Formula & Space group & Case & Theory & Remark & Computed minimum direct band gap [eV] \\
\hline
ordered PbS0.25Se0.75 & Pmm2 & - & r2SCAN+rVV10 & - & 0.550 \\
PbSnSeTe & R3m & - & PBEsol & doubtful: the gap is so narrow that the bands may be crossed or inverted & 0.115 \\
ordered Ga0.5Al0.5Sb0.25As0.75 & Cm & - & HSE06@PBE & - & 1.201 \\
In2AlP2Sb & I-4m2 & at the lattice parameters of In2AlAs2Sb & HSE06 & - & 0.553 \\
ordered AlSe0.5S0.5 & P-6m2 & - & HSE06@PBE & - & 3.113 \\
InAl5N6 & P3m1 & shear strain of +5.4% between the [0001] and [11-20] directions & HSE06@PBE & - & 2.588 \\
ScGe2SbSe5 & P3m1 & - & TASK & - & 0.963 \\
ordered In0.5Ga0.5AlO3 & Cm & - & PBEsol & - & 2.186 \\